formula & symmetry & system & theory & remark & electron affinity [eV] & observed \\
\hline
B$_{2}$NP & P3m1 & (11$\bar{2}$0) surface plane, 7.2-Å-thick slab & DFT-PBE & - & 3.90 & - \\
2H-tin(IV) sulfide & - & two-dimensional structure, 3-layer-thick film & DFT (LDA) & - & 5.52 & SnS2 (P-3m1): electron affinity 4.24 eV \\
In$_{2}$O$_{3}$ (indium sesquioxide) & C2/m & (110) surface plane, 9.5-Å-thick slab & DFT-PBEsol & - & 5.07 & In2O3 (Ia-3): electron affinity 4.5 eV \\
SnSi$_{5}$ & P3m1 & (11$\bar{2}$0) surface plane, H-passivated thin film, t = 6.0 Å & PBE0 & - & 2.81 & - \\
stishovite (silicon dioxide) & P4$_{2}$/mnm & (100) surface plane, 16.9-Å-thick slab & HSE06@PBE & - & 3.40 & SiO2 (phase not stated): electron affinity 0.9 eV \\
AlInN$_{2}$ & Pmc2$_{1}$ & (010) surface plane, 5.8-Å-thick slab & DFT (LDA) & - & 4.39 & - \\
GeSiO$_{4}$ & Cmmm & (100) surface plane, 12.1-Å-thick slab & DFT-r2SCAN & - & 4.83 & - \\
rock-salt ScN & Fm-3m & (001) surface, 15.8 Å film & HSE03 & - & 3.25 & - \\
MgZnSe2 & R3m & (11-20) surface, 4.1 Å film & DFT (LDA) & - & 3.60 & - \\
Ta2O5 & Cmmm & (010) surface, 6.6 Å film & DFT-PBE & - & 3.70 & Ta2O5 (phase not stated): electron affinity 3.2 eV \\
KBrF6 & R-3 & (11-20) surface, 7.6 Å film & DFT (LDA) & - & 5.25 & - \\
BN (boron nitride) & - & film with its surfaces parallel to the (110) planes, with a thickness of about 9 Å & DFT-PBEsol & - & 4.49 & - \\
cubic gallium(III) nitride & - & (110) surface plane, 8.0-Å-thick slab & vdW-DF & - & 4.30 & GaN (P63mc): electron affinity 4.1 eV (n-type) \\
ZrSSe & P3m1 & two-dimensional structure, 3-layer-thick film & DFT (LDA) & doubtful & 5.63 & - \\
HfSSe & - & neutral vacancy on the hafnium sublattice (V$_\text{Hf}$) (next to 1 S and 5 Se) in a sheet, 27-atom supercell & DFT-r2SCAN & doubtful & 4.75 & - \\
Ga$_{2}$InSb$_{3}$ & I$\bar{4}$m2 & (100) surface plane, 8.9-Å-thick slab & DFT-r2SCAN & - & 3.99 & - \\
Al$_{3}$Ga$_{2}$Sb$_{5}$ & C2 & (100) surface plane, 14.6-Å-thick slab & PW91 & - & 4.02 & - \\
MgZnF4 & Cmmm & (100) surface, 13.4 Å film & DFT-PBE & - & 4.70 & - \\
SiSe$_{2}$ (silicon(IV) selenide) & I$\bar{4}$2d & (110) surface plane, 12.1-Å-thick slab & DFT-PBE & - & 4.20 & - \\
α-cristobalite-like carbon dioxide & - & (001) surface plane, 16.9-Å-thick slab & B3LYP & - & 2.76 & - \\
W$_{2}$MoSe$_{3}$Te$_{3}$ & - & two-dimensional structure & DFT-HSE06 & doubtful & 3.85 & - \\
rutile stannic oxide & - & (100) surface plane, 11.9-Å-thick slab & HSE06@PBE & - & 6.43 & SnO2 (P42/mnm): electron affinity 4.8 eV \\
AlBN$_{2}$ & R3m & (11$\bar{2}$0) surface plane, 4.3-Å-thick slab & DFT-PBEsol & - & 4.01 & - \\
AgCrP2Se6 & C2 & sheet, 2 layers & rev-vdW-DF2 & - & 4.71 & - \\
CdSiAs$_{2}$ (cadmium silicon diarsenide) & - & film with its surfaces parallel to the (11$\bar{2}$0) planes, thickness: approx. 8 Å, indexing: ordered cell & PBE+D3(BJ) & - & 4.52 & - \\
Hf$_{3}$S$_{4}$Se$_{2}$ & - & two-dimensional structure & BLYP & - & 4.76 & - \\
zincospiroffite (Zn$_{2}$Te$_{3}$O$_{8}$) & - & (001) surface plane, 5.8-Å-thick slab & SCAN & - & 2.44 & - \\
HgCdS$_{2}$ & P3m1 & (11$\bar{2}$0) surface plane, 6.3-Å-thick slab & HSE06@PBE & - & 4.16 & - \\
OsRuAs4 & P2/m & (110) surface, 5.3 Å film & DFT-HSE06 & - & 4.26 & - \\
MgTe & - & (10-10) film, about 12 Å thick & PBE+D3(BJ) & - & 3.38 & - \\
CrTiBr$_{6}$ & - & two-dimensional structure & DFT-PBE & - & 4.81 & - \\
SiGe & Ama2 & (010) surface plane, H-passivated thin film, t = 22.2 Å & PBE0@PBE & - & 3.29 & - \\